DFT results

N_O in low-density a-InGaZnO4 (5.53 g/cm³), O site originally coordinated by Ga (1.90 Å) and three In (2.25, 2.25 and 2.32 Å) | r2SCAN (remark: a learned potential made the glass; not checked against measurements, and a related check on crystals missed; one site in one model) | reaction energy of filling the O vacancy (negative if favourable) (from ½N2, charge 0 when empty and -1 when filled, Fermi level at the conduction band minimum) 1.82 eV | reaction energy of filling the O vacancy (negative if favourable) (from ½N2, charge +2 when empty and -1 when filled, Fermi level at the conduction band minimum) 1.51 eV